Calculated properties

Task: estimate the ωB97X-D3(BJ) result for the transition state of the gas-phase protolysis GeCl3OH + H2O → GeCl2(OH)2 + HCl (singlet path).
Answer: magnitude of the imaginary vibrational frequency 204 cm-1 and Hirshfeld group charge Q of the atoms originating from the first reactant -0.19 e

Q: What does HSE06 on r2SCAN geometries give for an In atom (bonded to 5 O; 3.23 Å from the defect) at an O vacancy (charge +2; the missing O was bonded to 2 In, 1 Ga and 1 Zn; nearest metals Zn at 2.3 Å, In at 2.5 Å, In at 2.7 Å, Ga at 2.9 Å and In at 3.1 Å) in amorphous In-Ga-Zn oxide (In:Ga:Zn = 3:1:1) (remark: such values missed their lab check, which had only other elements; a learned potential made the glass)?
A: The QCC C_Q for In-115 is 150 MHz.

Task: estimate the rev-vdW-DF2 result for the band of the C-C stretch of CH bonded to two C and Ru (the lower in wavenumber of 2 such; one mode per cell) at the reacting site after the step Si-H* + RuCp2 → Si-Ru(C5H5)* + CpH on dimerized Si(100) slab (2×1 reconstruction, one terminal H per dimer atom) (1.2 nm² cell) (remark: the product may have lower forms).
Answer: harmonic frequency 1096 cm-1

Task: estimate the CCSD(T)//ωB97X-D3(BJ) result for the gas-phase formation of SiCl2F2 and HCl from SiCl3F and HF by protonolysis.
Answer: ΔH_rxn at 298 K -57.4 kJ mol⁻¹

Task: estimate the r2SCAN on r2SCAN+rVV10 geometries result for a Si atom (bonded to N and 3 C) of intact adsorbed SiMe3(NMe2) on C-type (bixbyite) In2O3(111) without adsorbates (coverage 0.56 per nm²).
Answer: ground-state QTAIM charge of Si 2.83 e, Bader charge of Si with the core hole (hole charge included) 1.99 e and increase in the adsorbate's Bader electron population with the core hole (an overestimate of the charge transfer) 0.15

Q: What does r2SCAN give for an O atom (bonded to 1 Ga and 3 Zn; 3.43 Å from the defect) at an O vacancy (charge +2; the missing O was bonded to 1 In and 3 Zn; nearest metals Zn at 2.2 Å, Zn at 2.2 Å, Zn at 2.3 Å, In at 2.4 Å and Zn at 3.0 Å) in amorphous In-Ga-Zn oxide (In:Ga:Zn = 1:3:6) (remark: not checked against measurements; a learned potential made the glass; includes a lasting rearrangement of the glass; without the cell's charged background, about 0.2 eV higher per unit of positive charge; with the core hole its sign may differ)?
A: The O 1s binding energy shift in the initial-state approximation, relative to the O mean in the pristine film is -0.42 eV and the O 1s binding energy shift in the initial-state approximation, relative to the same atom without the defect is -0.27 eV.

Task: estimate the ωB97X-D3(BJ) result for the gas-phase abstraction Rh(cod)Cp + F → Rh(cyclo[CH2CH2CHCHCH2CHCHCH])Cp + HF (cod: 1,5-cyclooctadiene).
Answer: bond length r(C–H) (reactant 1, reacting bond) 1.10 Å, Mayer bond order in reactant 1 of the C–H bond involved in the reaction 0.93, q(Rh) (Hirshfeld, reactant 1) 0.35 e and Hirshfeld charge of the reaction-site C atom in the first reactant -0.08 e

Task: estimate the r2SCAN result for interstitial oxygen in amorphous indium gallium oxide (In:Ga = 3:1) (charge -2, as an oxide ion, with O bonded to In at 2.06 Å, In at 2.06 Å, In at 2.25 Å, In at 2.34 Å) (remark: a learned potential made the glass).
Answer: highest local vibrational mode frequency of the defect (harmonic, frozen host) 638 cm-1 and AIM charge q(O) of that atom -1.30 e